First-principles data

r²SCAN predicts that LaNi<sub>2</sub>Si<sub>2</sub> [C2/c, No. 15] has a square root of the Fermi-surface average of v_F² of 3.74 10⁵ m/s and a middle plasma frequency divided by the lowest of 1.37.

r²SCAN predicts that Co<sub>7</sub>Al<sub>3</sub> [P4/mmm, No. 123] has a square root of the Fermi-surface average of v_F² of 3.28 10⁵ m/s, a plasma frequency along the a axis of 4.51 eV, a b-axis plasma frequency of 4.51 eV and a plasma frequency ω<sub>p</sub> along c of 3.36 eV.

r²SCAN predicts that Pt<sub>5</sub>Ge [C2/m, No. 12] has a square root of the Fermi-surface average of v_F² of 4.35 10⁵ m/s, a plasma frequency along the a axis of 5.73 eV, a b-axis plasma frequency of 4.54 eV and a plasma frequency ω<sub>p</sub> along c of 3.52 eV.

r²SCAN predicts that D019 MoRh<sub>3</sub> [P6<sub>3</sub>/mmc, No. 194] has a square root of the Fermi-surface average of v_F² of 3.84 10⁵ m/s, a plasma frequency along the a axis of 4.78 eV, a b-axis plasma frequency of 4.78 eV and a plasma frequency ω<sub>p</sub> along c of 4.84 eV.

r²SCAN predicts that BaNb<sub>5</sub>O<sub>8</sub> [P4/m, No. 83] has a square root of the Fermi-surface average of v_F² of 4.49 10⁵ m/s, a plasma frequency along the a axis of 2.10 eV, a b-axis plasma frequency of 2.10 eV and a plasma frequency ω<sub>p</sub> along c of 2.71 eV.

r²SCAN predicts that CaF2-type NiSi<sub>2</sub> has a square root of the Fermi-surface average of v_F² of 7.34 10⁵ m/s, a plasma frequency along the a axis of 5.46 eV, a b-axis plasma frequency of 5.46 eV and a plasma frequency ω<sub>p</sub> along c of 5.46 eV.

r²SCAN predicts that Y<sub>4</sub>IrCd [F-43m, No. 216] has a square root of the Fermi-surface average of v_F² of 1.81 10⁵ m/s, a plasma frequency along the a axis of 1.66 eV, a b-axis plasma frequency of 1.66 eV and a plasma frequency ω<sub>p</sub> along c of 1.66 eV.

r²SCAN gives Sc<sub>5</sub>BS<sub>4</sub> [I4/m, No. 87] a square root of the Fermi-surface average of v_F² of 6.10 10⁵ m/s, a plasma frequency along the a axis of 3.90 eV, a b-axis plasma frequency of 3.90 eV and a plasma frequency ω<sub>p</sub> along c of 4.49 eV.

r²SCAN predicts that Li6Cd3In [P21/m] has a square root of the Fermi-surface average of v_F² of 7.77 10⁵ m/s, a plasma frequency along the a axis of 4.76 eV, a b-axis plasma frequency of 5.66 eV and a plasma frequency ω<sub>p</sub> along c of 4.46 eV.

r²SCAN predicts that YNiGa<sub>4</sub> [Cmcm, No. 63] has a square root of the Fermi-surface average of v_F² of 7.00 10⁵ m/s, a plasma frequency along the a axis of 5.45 eV, a b-axis plasma frequency of 3.59 eV and a plasma frequency ω<sub>p</sub> along c of 5.09 eV.

r²SCAN gives Cu3Al [Pmmn] a square root of the Fermi-surface average of v_F² of 9.85 10⁵ m/s, a plasma frequency along the a axis of 8.94 eV, a b-axis plasma frequency of 7.36 eV and a plasma frequency ω<sub>p</sub> along c of 7.75 eV.

r²SCAN predicts that C14 Nb<sub>2</sub>Co<sub>3</sub>Si has a square root of the Fermi-surface average of v_F² of 1.69 10⁵ m/s, a plasma frequency along the a axis of 2.28 eV, a b-axis plasma frequency of 2.28 eV and a plasma frequency ω<sub>p</sub> along c of 2.65 eV.

r²SCAN gives Mg4CuIn [I422] a square root of the Fermi-surface average of v_F² of 9.01 10⁵ m/s, a plasma frequency along the a axis of 6.56 eV, a b-axis plasma frequency of 6.56 eV and a plasma frequency ω<sub>p</sub> along c of 6.12 eV.

r²SCAN predicts that SbTe<sub>2</sub> [P-3m1, No. 164] has a square root of the Fermi-surface average of v_F² of 10.69 10⁵ m/s, a plasma frequency along the a axis of 6.95 eV, a b-axis plasma frequency of 6.95 eV and a plasma frequency ω<sub>p</sub> along c of 8.13 eV.

r²SCAN predicts that SrPd<sub>2</sub>Al [Pmmn, No. 59] has a square root of the Fermi-surface average of v_F² of 7.39 10⁵ m/s, a plasma frequency along the a axis of 5.58 eV, a b-axis plasma frequency of 5.12 eV and a plasma frequency ω<sub>p</sub> along c of 2.24 eV.

r²SCAN gives Ti<sub>2</sub>AlSi<sub>3</sub> [Amm2, No. 38] a square root of the Fermi-surface average of v_F² of 4.31 10⁵ m/s.

r²SCAN predicts that MoCu4Si3 [P4/mmm] has a square root of the Fermi-surface average of v_F² of 5.55 10⁵ m/s, a plasma frequency along the a axis of 4.82 eV, a b-axis plasma frequency of 4.82 eV and a plasma frequency ω<sub>p</sub> along c of 4.56 eV.

r²SCAN gives V<sub>2</sub>NiGa [Immm, No. 71] a square root of the Fermi-surface average of v_F² of 3.25 10⁵ m/s, a plasma frequency along the a axis of 3.78 eV, a b-axis plasma frequency of 4.64 eV and a plasma frequency ω<sub>p</sub> along c of 2.51 eV.

r²SCAN gives BiSb<sub>4</sub>Te<sub>7</sub> [P-3m1, No. 164] a square root of the Fermi-surface average of v_F² of 5.30 10⁵ m/s, a plasma frequency along the a axis of 3.56 eV, a b-axis plasma frequency of 3.56 eV, a plasma frequency ω<sub>p</sub> along c of 2.38 eV and a mean in-plane plasma energy ħω_p from r²SCAN of 3.56 eV.

r²SCAN gives A15 Zr<sub>3</sub>Au a square root of the Fermi-surface average of v_F² of 3.37 10⁵ m/s.

r²SCAN gives D022 NbAl3 [I4/mmm] a square root of the Fermi-surface average of v_F² of 3.33 10⁵ m/s, a plasma frequency along the a axis of 1.54 eV, a b-axis plasma frequency of 1.54 eV and a plasma frequency ω<sub>p</sub> along c of 1.76 eV.

r²SCAN predicts that Mo3Cr [Fm-3m] has a square root of the Fermi-surface average of v_F² of 5.87 10⁵ m/s, a plasma frequency along the a axis of 5.43 eV, a b-axis plasma frequency of 5.43 eV and a plasma frequency ω<sub>p</sub> along c of 5.43 eV.

r²SCAN gives Ba<sub>2</sub>PbBiO<sub>6</sub> [C2/m, No. 12] a square root of the Fermi-surface average of v_F² of 8.95 10⁵ m/s, a plasma frequency along the a axis of 3.38 eV, a b-axis plasma frequency of 3.53 eV and a plasma frequency ω<sub>p</sub> along c of 3.37 eV.

r²SCAN gives Ta<sub>2</sub>Si [I4/mcm, No. 140] a square root of the Fermi-surface average of v_F² of 4.02 10⁵ m/s, a plasma frequency along the a axis of 3.29 eV, a b-axis plasma frequency of 3.29 eV and a plasma frequency ω<sub>p</sub> along c of 3.95 eV.

r²SCAN gives YPd<sub>5</sub>Al<sub>2</sub> [I4/mmm, No. 139] a square root of the Fermi-surface average of v_F² of 6.61 10⁵ m/s, a plasma frequency along the a axis of 4.47 eV, a b-axis plasma frequency of 4.47 eV and a plasma frequency ω<sub>p</sub> along c of 3.18 eV.

r²SCAN gives SrPtCd<sub>4</sub> [P-6m2, No. 187] a square root of the Fermi-surface average of v_F² of 7.16 10⁵ m/s, a plasma frequency along the a axis of 4.74 eV, a b-axis plasma frequency of 4.74 eV and a plasma frequency ω<sub>p</sub> along c of 6.61 eV.

r²SCAN predicts that Sr<sub>2</sub>CuIn<sub>3</sub> [Cm, No. 8] has a square root of the Fermi-surface average of v_F² of 4.37 10⁵ m/s, a plasma frequency along the a axis of 3.05 eV, a b-axis plasma frequency of 4.09 eV and a plasma frequency ω<sub>p</sub> along c of 2.75 eV.

r²SCAN predicts that Mo<sub>2</sub>CoB<sub>2</sub> [Immm, No. 71] has a square root of the Fermi-surface average of v_F² of 3.55 10⁵ m/s, a plasma frequency along the a axis of 4.06 eV, a b-axis plasma frequency of 4.69 eV and a plasma frequency ω<sub>p</sub> along c of 3.67 eV.

r²SCAN gives D022-TiGa<sub>3</sub> a square root of the Fermi-surface average of v_F² of 6.49 10⁵ m/s, a plasma frequency along the a axis of 4.98 eV, a b-axis plasma frequency of 4.98 eV and a plasma frequency ω<sub>p</sub> along c of 4.49 eV.

r²SCAN predicts that MoPt2-type VPt<sub>2</sub> has a square root of the Fermi-surface average of v_F² of 4.40 10⁵ m/s, a plasma frequency along the a axis of 5.49 eV, a b-axis plasma frequency of 3.82 eV and a plasma frequency ω<sub>p</sub> along c of 3.11 eV.

r²SCAN gives Ca<sub>2</sub>Cu [Pnma, No. 62] a square root of the Fermi-surface average of v_F² of 4.32 10⁵ m/s.

r²SCAN gives VMo3 [Fm-3m] a square root of the Fermi-surface average of v_F² of 8.11 10⁵ m/s, a plasma frequency along the a axis of 7.44 eV, a b-axis plasma frequency of 7.44 eV and a plasma frequency ω<sub>p</sub> along c of 7.44 eV.